First-principles data

We ran r2SCAN+rVV10 on the (110) Ti3IrO surface (space group Cmcm, orthorhombic) (11.4 Å film) and found that its density of states within about 0.4 eV of the Fermi energy is 0.773 states/eV per atom.
When a (110) film of BaCa2Mg (about 12 Å thick (on the ordered crystal's own axes)) is calculated with DFT (PBEsol), the density of states within about 0.2 eV of the Fermi energy is 1.338 states/eV per atom.
When V4O2HF7 (space group P1, triclinic) is calculated with DFT (PBEsol), the bulk modulus B0 is 80 GPa.
When silver-site cadmium (site 2 of 5) in Pd4Ag5Sn3 (space group P3m1, trigonal) (1 in 20) is calculated with r2SCAN-L, the density of states within about 0.4 eV of the Fermi energy is 0.376 states/eV per atom.
We ran HSE06 hybrid DFT on Y4Zr3O12 (space group P-1) and found that its computed Eg is 5.8 eV.
When Sc2Ru3Al (space group Cmmm, orthorhombic) is calculated with HSE06 hybrid DFT, the computed Eg is 0.0 eV.
We ran r2SCAN meta-GGA on SrAg2GaSi (space group I4mm, tetragonal) and found that its mean atomic volume is 21 Å^3/atom.
When silver-site mercury in Ag2CdSnS3Se (space group Cm, monoclinic) (1 in 8) is calculated with HSE06 hybrid DFT, the computed width of the largest electronic gap close to EF is 0.835 eV and the computed ε(lowest unoccupied) − ε(highest occupied) is 0.000 eV.
When AgAu3Hg4Se4 (space group P-1) is calculated with DFT (PBEsol) (remark: doubtful: the gap is so narrow that the bands may be inverted), the hole effective mass (harmonic mean over directions) is 0.170 m₀.
When P substituting for N (site 2 of 4) in Ti2W5C3N4 (space group P3m1) (25% P) is calculated with GAM, the density of states within about 0.4 eV of the Fermi energy is 0.375 states/eV per atom.
When a neutral native calcium interstitial in Ca3STe2 (space group P-3m1, trigonal) (24-atom cell) is calculated with DFT (PBEsol) (remark: doubtful), the net spin magnetization integrated over the cell is 0.191 μB and the maximum local spin moment is 0.027 μB.
When a neutral vacancy on the sulfur sublattice (site 2 of 4) in ordered Mg0.4Zn0.6S0.8Se0.2 (space group Cm, monoclinic) (30-atom cell) is calculated with HSE06 hybrid DFT, the average outward breathing displacement of the defect's nearest neighbours is -0.182 Å and the greatest distance moved by any host atom is 0.670 Å.
We ran DFT-LDA on the (11-20) HgZn2Se2Te surface (space group P3m1, trigonal) (8.4 Å film) and found that its electron affinity χ is 4.6 eV.
When the (110) Ti4RuFe3 surface (space group P4/mmm, tetragonal) (10.4 Å film) is calculated with mBEEF, the WF is 4.6 eV.
When W2N3 (ditungsten trinitride) (space group P63/mmc, hexagonal) is calculated with r2SCAN+D3(BJ), the density of states within about 0.4 eV of the Fermi energy is 0.351 states/eV per atom.
We ran r2SCAN+rVV10 on the (001) Pt6Ni5P surface (space group Immm, orthorhombic) (5.7 Å film) and found that its WF is 5.2 eV.
When a neutral vacancy on the silicon sublattice (8-fold site) in Sc3Si5 (space group P1, triclinic) (32-atom cell, Si-rich) is calculated with DFT (PBEsol), the E_f is 1.3 eV.
When zinc-site nickel (site 1 of 3) in ordered Mg1.5Zn1.5La (space group R3m, rhombohedral) (1 in 12) is calculated with DFT (PBEsol) (remark: doubtful), the ΔE_sub is 0.4 eV.
We ran SOGGA11 on chromium-site nickel in WCrMn4 (space group F-43m, cubic) (1 in 4) and found that its density of states within about 0.4 eV of the Fermi energy is 1.455 states/eV per atom.
We ran v2-sregTM on Ca4MgIn3 (space group R-3m, rhombohedral) and found that its density of states within about 0.4 eV of the Fermi energy is 0.505 states/eV per atom.
When sulfur-site selenium (site 3 of 4) in WSnS4 (space group P-3m1, trigonal) (1 in 24) is calculated with HSE06+D3(BJ), the computed width of the largest electronic gap close to EF is 0.357 eV and the computed ε(lowest unoccupied) − ε(highest occupied) is 0.357 eV.
We ran SevenNet-l3i5 (machine-learned potential) on Ni8Zr5Ti3 (space group I4/mmm) and found that its θD^el is 222.0 K.
We ran DFT (PBEsol) on the (11-20) ordered W0.5Mo0.5Ge surface (space group P-6m2, hexagonal) (6.3 Å film) and found that its density of states within about 0.2 eV of the Fermi energy is 0.691 states/eV per atom.
We ran EAM (force field) on ordered TaW0.8Mo0.2 (space group P4/mmm, tetragonal) and found that its bulk modulus B0 is 237 GPa.